YTaN2 (space group R-3m) by r2SCAN → ratio of absorption cross-section to particle volume for a small sphere suspended in water at wavelengths of 400 to 700 nm 49 μm²/μm³, ratio of absorption cross-section to particle volume for a small sphere suspended in water at wavelengths of 700 to 1350 nm 2.7 μm²/μm³
orthorhombic CaPtAu3 (space group Cmcm) by r2SCAN → ratio of absorption cross-section to particle volume for a small sphere suspended in water at wavelengths of 400 to 700 nm 19 μm²/μm³, ratio of absorption cross-section to particle volume for a small sphere suspended in water at wavelengths of 700 to 1350 nm 6.1 μm²/μm³
orthorhombic MnNpO4 (space group Cmmm) by r2SCAN+U → ratio of absorption cross-section to particle volume for a small sphere suspended in water at wavelengths of 400 to 700 nm 7.6 μm²/μm³, ratio of absorption cross-section to particle volume for a small sphere suspended in water at wavelengths of 700 to 1350 nm 7.7 μm²/μm³
monoclinic Ac3Pt4Si2 (space group C2/m) by r2SCAN → ratio of absorption cross-section to particle volume for a small sphere suspended in water at wavelengths of 400 to 700 nm 23 μm²/μm³, ratio of absorption cross-section to particle volume for a small sphere suspended in water at wavelengths of 700 to 1350 nm 5.5 μm²/μm³
La2Cu4AuSn3 (space group P-4m2) by r2SCAN → ratio of absorption cross-section to particle volume for a small sphere suspended in water at wavelengths of 400 to 700 nm 20 μm²/μm³, ratio of absorption cross-section to particle volume for a small sphere suspended in water at wavelengths of 700 to 1350 nm 6.3 μm²/μm³
tetragonal Ti3Fe4Al (space group P4/mmm) by r2SCAN → ratio of absorption cross-section to particle volume for a small sphere suspended in water at wavelengths of 400 to 700 nm 7.0 μm²/μm³, ratio of absorption cross-section to particle volume for a small sphere suspended in water at wavelengths of 700 to 1350 nm 2.4 μm²/μm³
CaAuZn (space group Pnma) by r2SCAN → ratio of absorption cross-section to particle volume for a small sphere suspended in water at wavelengths of 400 to 700 nm 21 μm²/μm³, ratio of absorption cross-section to particle volume for a small sphere suspended in water at wavelengths of 700 to 1350 nm 6.6 μm²/μm³
cubic NbFe4Ru (space group F-43m) by r2SCAN → ratio of absorption cross-section to particle volume for a small sphere suspended in water at wavelengths of 400 to 700 nm 11 μm²/μm³, ratio of absorption cross-section to particle volume for a small sphere suspended in water at wavelengths of 700 to 1350 nm 3.4 μm²/μm³
tetragonal Mg2Ni2H5 (space group P4/mmm) by r2SCAN → ratio of absorption cross-section to particle volume for a small sphere suspended in water at wavelengths of 400 to 700 nm 27 μm²/μm³, ratio of absorption cross-section to particle volume for a small sphere suspended in water at wavelengths of 700 to 1350 nm 11 μm²/μm³
hexagonal Nb2V3Fe (space group P6_3/mmc) by r2SCAN → ratio of absorption cross-section to particle volume for a small sphere suspended in water at wavelengths of 400 to 700 nm 9.7 μm²/μm³, ratio of absorption cross-section to particle volume for a small sphere suspended in water at wavelengths of 700 to 1350 nm 3.1 μm²/μm³
orthorhombic SrPdCuAl5 (space group Imm2) by r2SCAN → ratio of absorption cross-section to particle volume for a small sphere suspended in water at wavelengths of 400 to 700 nm 12 μm²/μm³, ratio of absorption cross-section to particle volume for a small sphere suspended in water at wavelengths of 700 to 1350 nm 5.6 μm²/μm³
tetragonal Ca3AgAu2 (space group P4/mmm) by r2SCAN → ratio of absorption cross-section to particle volume for a small sphere suspended in water at wavelengths of 400 to 700 nm 42 μm²/μm³, ratio of absorption cross-section to particle volume for a small sphere suspended in water at wavelengths of 700 to 1350 nm 6.8 μm²/μm³
tetragonal La2RuIr3Ge4 (space group P-4m2) by r2SCAN → ratio of absorption cross-section to particle volume for a small sphere suspended in water at wavelengths of 400 to 700 nm 17 μm²/μm³, ratio of absorption cross-section to particle volume for a small sphere suspended in water at wavelengths of 700 to 1350 nm 5.9 μm²/μm³
tetragonal V3Co4Ga (space group P4/mmm) by r2SCAN → ratio of absorption cross-section to particle volume for a small sphere suspended in water at wavelengths of 400 to 700 nm 7.4 μm²/μm³, ratio of absorption cross-section to particle volume for a small sphere suspended in water at wavelengths of 700 to 1350 nm 2.7 μm²/μm³
hexagonal Ti10In3Sb3 (space group P-62m) by r2SCAN → ratio of absorption cross-section to particle volume for a small sphere suspended in water at wavelengths of 400 to 700 nm 18 μm²/μm³, ratio of absorption cross-section to particle volume for a small sphere suspended in water at wavelengths of 700 to 1350 nm 4.5 μm²/μm³
tetragonal YCu4Zn8 (space group I4/mmm) by r2SCAN → ratio of absorption cross-section to particle volume for a small sphere suspended in water at wavelengths of 400 to 700 nm 19 μm²/μm³, ratio of absorption cross-section to particle volume for a small sphere suspended in water at wavelengths of 700 to 1350 nm 3.3 μm²/μm³
hexagonal Ni2InSi (space group P6_3/mmc) by r2SCAN → ratio of absorption cross-section to particle volume for a small sphere suspended in water at wavelengths of 400 to 700 nm 19 μm²/μm³, ratio of absorption cross-section to particle volume for a small sphere suspended in water at wavelengths of 700 to 1350 nm 6.1 μm²/μm³
tetragonal BaCo2Si2 (space group I4/mmm) by r2SCAN → ratio of absorption cross-section to particle volume for a small sphere suspended in water at wavelengths of 400 to 700 nm 19 μm²/μm³, ratio of absorption cross-section to particle volume for a small sphere suspended in water at wavelengths of 700 to 1350 nm 6.9 μm²/μm³
cubic Co3InB (space group Pm-3m) by r2SCAN → ratio of absorption cross-section to particle volume for a small sphere suspended in water at wavelengths of 400 to 700 nm 19 μm²/μm³, ratio of absorption cross-section to particle volume for a small sphere suspended in water at wavelengths of 700 to 1350 nm 4.0 μm²/μm³
hexagonal GdRu3B2 (space group P6/mmm) by r2SCAN → ratio of absorption cross-section to particle volume for a small sphere suspended in water at wavelengths of 400 to 700 nm 16 μm²/μm³, ratio of absorption cross-section to particle volume for a small sphere suspended in water at wavelengths of 700 to 1350 nm 4.9 μm²/μm³
orthorhombic BaAg2Ga3 (space group Cmcm) by r2SCAN → ratio of absorption cross-section to particle volume for a small sphere suspended in water at wavelengths of 400 to 700 nm 14 μm²/μm³, ratio of absorption cross-section to particle volume for a small sphere suspended in water at wavelengths of 700 to 1350 nm 3.5 μm²/μm³
orthorhombic PtAu2Ga6 (space group Immm) by r2SCAN → ratio of absorption cross-section to particle volume for a small sphere suspended in water at wavelengths of 400 to 700 nm 15 μm²/μm³, ratio of absorption cross-section to particle volume for a small sphere suspended in water at wavelengths of 700 to 1350 nm 3.1 μm²/μm³
trigonal Au3Sn2 (space group P-3m1) by r2SCAN → ratio of absorption cross-section to particle volume for a small sphere suspended in water at wavelengths of 400 to 700 nm 11 μm²/μm³, ratio of absorption cross-section to particle volume for a small sphere suspended in water at wavelengths of 700 to 1350 nm 2.8 μm²/μm³
tetragonal MgRuGa (space group I4mm) by r2SCAN → ratio of absorption cross-section to particle volume for a small sphere suspended in water at wavelengths of 400 to 700 nm 16 μm²/μm³, ratio of absorption cross-section to particle volume for a small sphere suspended in water at wavelengths of 700 to 1350 nm 6.0 μm²/μm³